compound & case & method & remark & In 1s BE shift (initial state only) vs. mean In BE of the defect-free film [eV] & initial-state In 1s core-level binding energy shift relative to the same atom in the defect-free structure [eV] \\
\hline
a-InGaZnO4 model prepared by cooling at 3 K/ps & In atom (bonded to 6 O; 2.31 Å from the defect) at an O vacancy (charge +2; the missing O was bonded to 1 In, 1 Ga and 2 Zn; nearest metals Zn at 2.1 Å, Zn at 2.2 Å, Ga at 2.2 Å, In at 2.3 Å and Ga at 2.9 Å) & r2SCAN meta-GGA & not checked against measurements; a learned potential made the glass; without the cell's charged background, about 0.2 eV higher per unit of positive charge; with the core hole its sign may differ & 0.00 & -0.20 \\